Computed values

B_Si–H complex near the interface of HfO2/SiO2 on Si0.75Ge0.25(001) strained to Si, 7.3 Å into the Si0.75Ge0.25 from interface 1, its upper (001) face against SiO2 by DFT-HSE06 (remark: one site in one model; shallow levels aren't counted) -> stable charge across the gap of Si0.75Ge0.25 0.00 e
interstitial O at the interface between SiO2 and Si0.75Ge0.25(110) strained to the Si lattice, 0.3 Å into the amorphous SiO2 from interface 1, bonded to 2 Si at charge 0 by DFT-r2SCAN (remark: one site in one model; shallow levels aren't counted; the defect moves or rebonds away from this site) -> stable charge across the gap of Si0.75Ge0.25 0.00 e